Simulation summary

Formula, Space group, System, Theory, Result
Os4Te3Se2S3, "R3, rhombohedral", -, DFT-HSE06, calculated band gap Eg 0.69 eV
ZnMnTi2O6, R3, -, r2SCAN+U, bulk modulus B 184 GPa
ScMn6Si6, "P6/mmm, hexagonal", -, DFT-r2SCAN, calculated band gap Eg 0.00 eV
Rh2MoO6, "P42/mnm, tetragonal", -, r2SCAN+U, magnetic moment per atom 0.00 Bohr magnetons per atom
DyNi3Al9(10-10), "R32, rhombohedral", spin polarization neglected, DFT-r2SCAN, WF 4.42 eV
Rb2Mo3O9(TeO3), "R3, rhombohedral", (01-12) surface plane, DFT-r2SCAN, γ_surf 0.31 J m⁻²
BaOs2Si2, "I4/mmm, tetragonal", -, DFT-r2SCAN, bulk modulus B 74 GPa
K6Mg3As4S12, "I-43d, cubic", -, DFT-HSE06, calculated band gap Eg 3.81 eV